Calculated properties

Crystal & Case & Theory & Remark & Result \\
\hline
GeO$_{2}$ (amorphous) & reaction Ge-O + HF → Ge-F + H-O of one molecule with one Ge-O bond, unreacted molecule beside one Ge–O bond (1.73 Å, chosen for a low saddle-point energy), Ge under attack 4-fold coordinated by O, leaving O 2-fold by Ge at 130° to the bond & r2SCAN+rVV10 & a learned potential made the glass & QTAIM charge of the attacked Ge center 2.53 e; Bader effective charge of the departing O atom -1.27 e; Bader charge on the F atom of the molecule -0.80 e; Bader charge q(H) of the transferred atom 0.75 e \\
gaseous MoF5(NHMe) & - & PBE0-D3(BJ) & - & permanent electric dipole moment 5.08 D; ε$_{HOMO}$ -8.88 eV; computed energy difference between the LUMO and the HOMO 4.47 eV; ZPE correction to the electronic energy 175.4 kJ/mol; standard entropy S° at 298 K 412 J/(mol K); harmonic frequency of the mode with the highest IR intensity 707 cm^-1 \\
a-In$_{2}$O$_{3}$ containing one excess H2O as molecular water or two hydroxyls & at a site beside a void where it rests at charge 0 as two hydroxyls, with O bonded to In at 2.18 Å, In at 2.22 Å, In at 2.27 Å, and O bonded to In at 2.19 Å, In at 2.20 Å, In at 2.35 Å & HSE06 (relaxed in HSE06) & a learned potential made the glass; not checked against measurements, and a related check on crystals missed; one site in one model & energy of the hydroxyl pair with respect to the undissociated molecule -0.11 eV \\
vapor-phase conversion of RhCl(CO)$_{2}$ into Rh(C$_{2}$H$_{5}$)ClI(CO)$_{2}$ via CH$_{3}$CH$_{2}$I oxidative addition & - & ωB97X-D3(BJ) & - & molar reaction entropy Δ$_{r}$S at T = 298 K and p = 1 bar -172.1 J/(mol K); ZPE contribution to the enthalpy of reaction 3.5 kJ/mol \\
surface of amorphous Al$_{2}$O$_{3}$, initially clean, with HF adsorbed at an areal density of 5.4 nm⁻² & surface unit cell of 1.11 nm² & HSE06//r2SCAN+rVV10 & a rebuilt layer, which a real surface needn't reach; one patch of a glass that a learned potential made; the slab may be too thin & E$_{vac}$(modified) − E$_{vac}$(unmodified), each relative to the potential deep in the slab -0.91 eV \\
Sb_Ge in free-standing puckered monolayer GeSe & - & rev-vdW-DF2 & such values missed their lab check & (+1/-1) charge transition level above the VBM 0.73 eV; (+1/-1) charge transition level below the CBM 0.46 eV; position of the +1/-1 defect transition level relative to E$_{vac}$ -3.99 eV \\
tetragonal zirconia & Pt in an interstitial position & r2SCAN with HSE06 band edges & a lower state may be missing; an unsure finite-size correction; such peaks were too low in GaN & E$_{em}$ (radiative e⁻ capture, initial charge +4) 1.31 eV \\
the gas-phase dissociative electron attachment e⁻ + GaMe2(nPr) → GaMe(nPr) + CH3⁻ & - & ωB97M-V//ωB97X-D3(BJ) & not checked against measurements & thermochemical threshold at 0 K 3.19 eV \\
amorphous In-Ga-Zn oxide (In:Ga:Zn = 1:3:2) & O atom (bonded to 1 In, 1 Ga and 2 Zn at 1.84 to 2.14 Å), defect-free, quenched sample 2 & r²SCAN & such values missed their lab check; a learned potential made the glass & ¹⁷O C_Q 2.89 MHz; EFG asymmetry parameter η 0.61 \\
a-In–Ga–Zn–O with cation ratio In:Ga:Zn = 1:1:2 & O atom (bonded to 1 Ga and 3 Zn; 3.02 Å from the defect) at an O vacancy holding one H (charge +1; as H on metal; the missing O was bonded to 1 In and 2 Zn; nearest metals Zn at 1.8 Å, In at 2.0 Å, Zn at 2.8 Å, Zn at 2.9 Å and Zn at 3.0 Å) & LAK on r2SCAN geometries & such values missed their lab check; a learned potential made the glass & ¹⁷O C_Q 3.32 MHz \\
wurtzite-type GaN with calcium substituted on 8.33% and hafnium on 8.33% of the cation sites & σ = 0, single SQS configuration, Ga$_{40}$Ca$_{4}$Hf$_{4}$N$_{48}$ & HSE06 on r2SCAN+rVV10 geometries & this method missed its lab check & computed bandgap (counting any defect levels) 2.94 eV \\
electron-impact dissociative attachment of CH$_{2}$FCl gas forming CH$_{2}$F and Cl⁻ & - & r2SCAN-D4//ωB97X-D3(BJ) & not checked against measurements & thermochemical threshold at 0 K -0.10 eV \\